InI (Cmcm) / r2SCAN+rVV10 shifted to the HSE06 gap / na(589 nm) 3.40 / n (E ∥ b, λ = 589 nm) 3.64 / refractive index nc at 589 nm 4.20
LaMn2PN (Cmcm) / DFT-r2SCAN / P 3p electron count per atom (filled states) 4.0 / band center ε_3p − EF of occupied P states -4.10 eV / N 2p electron count per atom (filled states) 4.1 / band center ε_2p − EF of occupied N states -3.78 eV
Ni4RhZn5 (P4/mmm, #123) / DFT-r2SCAN / ρλ along the worst axis 20.3 ×10⁻¹⁶ Ω m²
SrPbTi2O6 (Amm2, #38) / DFT-r2SCAN / EFG Vzz (Sr) 3.14 ×10²¹ V/m² / (Vxx − Vyy)/Vzz at the Sr site 0.20 / absolute value of eQV_zz/h at the strontium nucleus 23.1 MHz / highest ν_NQR(Sr) 3.84 MHz / EFG Vzz (Pb) -10.3 ×10²¹ V/m² / (Vxx − Vyy)/Vzz at the Pb site 0.15